Computed values

r2SCAN+rVV10 run on NbSnS2Se2 (P3m1) finished: density of states within about 0.2 eV of the Fermi energy = 0.542 states/eV per atom
DFT (LDA) run on B1 ScS finished: density of states within about 0.2 eV of the Fermi energy = 0.490 states/eV per atom, average band velocity magnitude at EF = 7.694 10⁵ m/s, G_VRH = 64.25 GPa, Young's modulus (Voigt–Reuss–Hill average) = 163.4 GPa, C11 = 294.0 GPa, C12 = 32.19 GPa
DFT-r2SCAN run on Hf2NbTi2C5 (R3m), biaxially strained by +0.75% in the (0001) plane finished: density of states within about 0.2 eV of the Fermi energy = 0.216 states/eV per atom, strain energy = 2.258 meV per atom, direction-averaged in-plane stress σip (positive for tension) = 4.344 GPa
DFT-PBE run on Ti2VCN2 (P-3m1), -1.6% uniaxial strain parallel to [0001] (remark: doubtful) finished: density of states within about 0.2 eV of the Fermi energy = 0.460 states/eV per atom, strain energy = 3.234 meV per atom, applied uniaxial stress (σ > 0 for tension) = -6.790 GPa